{"formula": "B hopping along Si¹⁺-O-Si²⁺ at a rough Si(001)/SiO2 interface (across 19: Si-O-Si 146°)", "xc": "PET-MAD (a learned potential)", "hop reaction energy (EFS − EIS) [eV]": 0.112, "migration energy [eV]": 0.747}
{"formula": "Σ3(112) grain boundary in Mo with S in hole 1 and O in hole 2 and O in hole 3, in a 3-fold cell", "xc": "PET-MAD (a learned potential)", "GB segregation energy E_seg per defect [eV]": -1.17, "grain-boundary free volume [Å]": 0.738}
{"formula": "oxygen adsorbed on Zr(0001) after dosing 10 L O₂ at 450 K", "xc": "kinetic Monte Carlo on the mean of r2SCAN and BEEF-vdW", "O adatom coverage [ML]": 0.51}
{"formula": "the insertion of Sn(CH3)2 into H3Sn-Cl", "xc": "CCSD(T) at the basis limit", "E(separated reactants) − E(complex) [kJ mol⁻¹]": 30.92, "insertion TS energy relative to isolated reactants [kJ mol⁻¹]": -17.24, "net energy change from reactants to products [kJ mol⁻¹]": -149.76}